DFT (r2SCAN) predicts that an O atom (bonded to 1 Ga and 2 Zn; 3.43 Å from the defect) at an O vacancy (charge 0; the missing O was bonded to 1 Ga and 2 Zn; nearest metals Zn at 1.8 Å, Zn at 2.4 Å, Ga at 3.5 Å, Zn at 3.6 Å and Zn at 3.6 Å) in non-crystalline InGaZnO4 (remark: not checked against measurements; a learned potential made the glass; it may ionize in a larger cell; includes a lasting rearrangement of the glass; with the core hole its sign may differ) has an O 1s BE shift (initial state only) vs. mean O BE of the defect-free film of -0.14 eV and an initial-state O 1s core-level binding energy shift relative to the same atom in the defect-free structure of -0.16 eV.